Computed values

Within RPBE, YNi4In(1 0 0) surface in F-43m (remark: on (100), next to Ni and Y) is found to have a DFT-RPBE energy of side-by-side NH3 dissociation products of -0.92 eV. Within RPBE, La22YThOTe46(0 0 1) surface in P1 (remark: on the OTe11 side of (001), N next to La, H to O) is found to have a DFT-RPBE energy of side-by-side NH3 dissociation products of 0.42 eV.